Calculated properties

Calculations on ordered Ga₀.₂₅Al₀.₇₅P [#215] with r2SCAN with the gap of HSE06, with independent particles yield a maximum refractive index over all polarization directions at a wavelength of 1550 nm of 2.79.